Computed values

Calculations on CuNiPdO4 [Imma] with r2SCAN+U yield a volume of 10.6 Å³/atom.
With r2SCAN, we obtain for Y3Ir6P5 [Pmmn] a volume of 16.3 Å³/atom.
With r2SCAN+rVV10, we obtain for ZnPt(NH3)4(C2O4)2·4H2O [Immm] a volume of 9.0 Å³/atom.
With r2SCAN, we obtain for Co4 Ni4 Pt5 [#87] a volume of 12.7 Å³/atom.
Calculations on C₂₂H₂₄O₄S₂ [#2] with r2SCAN+rVV10 yield a volume of 9.6 Å³/atom.
Calculations on Ag1 H6 K2 Rh1 [#164] with r2SCAN yield a volume of 15.0 Å³/atom.
With r2SCAN, we obtain for Al8 Cu4 Th1 [#139] a volume of 15.4 Å³/atom.
Calculations on Ba₅CmO₆ [#12] with r2SCAN yield a volume of 20.0 Å³/atom.
With r2SCAN, we obtain for Na3 Pa1 S8 Y3 [#166] a volume of 24.5 Å³/atom.
With r2SCAN+U, we obtain for TlW2MoO8 [P-3m1] a volume of 18.2 Å³/atom.
Calculations on Fe1 Mg1 O14 P4 V1 [#1] with r2SCAN+U yield a volume of 12.4 Å³/atom.
Calculations on Cs3 Dy2 Se6 Tb1 [#12] with r2SCAN+rVV10 yield a volume of 31.9 Å³/atom.
Calculations on ZrPTe [Immm] with r2SCAN yield a volume of 23.4 Å³/atom.
With r2SCAN, we obtain for Ba1 Cu1 Si2 Zn1 [#119] a volume of 19.5 Å³/atom.
Calculations on Co2 Ir5 Ni2 [#12] with r2SCAN yield a volume of 12.9 Å³/atom.
With r2SCAN+rVV10, we obtain for Ag1 Bi2 In3 [#63] a volume of 27.1 Å³/atom.